Simulation summary

LuSi (Cmcm) was studied in r2SCAN, where its interband ε2 (3 eV) equals 16 and its interband ε2 (5 eV) equals 10.
Sc4Ru2PdZn (R-3m) was studied in r2SCAN, where its interband ε2 (0.5 eV) equals 69, its interband ε2 (0.75 eV) equals 49, its interband ε2 (1 eV) equals 45, its interband ε2 (1.25 eV) equals 36, its interband ε2 (1.5 eV) equals 20 and its interband ε2 (2 eV) equals 13.
Sc2GeSe (Pmmn) was studied in r2SCAN, where its interband ε2 (3 eV) equals 11 and its interband ε2 (5 eV) equals 7.0.
Within r2SCAN, ZnWZr2 (P4/mmm) is found to have an interband ε2 (0.5 eV) of 66, an interband ε2 (0.75 eV) of 48, an interband ε2 (1 eV) of 25, an interband ε2 (1.25 eV) of 20, an interband ε2 (1.5 eV) of 16 and an interband ε2 (2 eV) of 16.